Simulation summary

Pd2NiSn4 in R-3m, rhombohedral | r2SCAN+SOC | DOS near E_F (about ±0.4 eV): 0.365 states/eV per atom
Sr2FeNiO6 in Fm-3m, cubic, neutral Ni monovacancy (V_Ni), 40-atom cell | DFT-LDA | DOS near E_F (about ±0.4 eV): 0.754 states/eV per atom | M_tot per cell: 17.02 Bohr magnetons | largest local spin magnetic moment μ_spin: 2.475 Bohr magnetons
TaNbMoMn in P4mm, tetragonal, Cr incorporated on the Mn sublattice (Cr_Mn), 1 in 8 | HSE06 hybrid DFT | DOS near E_F (about ±0.4 eV): 0.573 states/eV per atom
TaW3Si8 in C2/m | r2SCAN meta-GGA | DOS near E_F (about ±0.4 eV): 0.197 states/eV per atom
Y5Sn3 in P6_3/mcm, hexagonal | HSE06 hybrid DFT | DOS near E_F (about ±0.4 eV): 0.461 states/eV per atom
Pa3P4 in I-43d | r2SCAN+SOC | DOS near E_F (about ±0.4 eV): 1.441 states/eV per atom
Ge6SiC in P1, triclinic, neutral C monovacancy (V_C), 32-atom cell | HSE06 hybrid DFT | DOS near E_F (about ±0.4 eV): 0.151 states/eV per atom
BaLaTi2O5 in P4/mmm, tetragonal, neutral native La interstitial (La_i), 36-atom cell | r2SCAN-L | DOS near E_F (about ±0.4 eV): 0.388 states/eV per atom
NbS in P3m1 | r2SCAN meta-GGA | DOS near E_F (about ±0.4 eV): 0.542 states/eV per atom
Ta2Ir2Au in P4/mbm, tetragonal, neutral Au monovacancy (V_Au), 30-atom cell | HSE06 hybrid DFT | DOS near E_F (about ±0.4 eV): 0.426 states/eV per atom
HfNbTi2O8 in Pmm2, orthorhombic, F incorporated on the O sublattice (F_O) (site 8 of 8), 1 in 16 | HSE06 hybrid DFT | DOS near E_F (about ±0.4 eV): 0.133 states/eV per atom
Cd2InVAs4 in I-4, Mo substituting for V, 1 in 4 | DFT-LDA | DOS near E_F (about ±0.4 eV): 0.290 states/eV per atom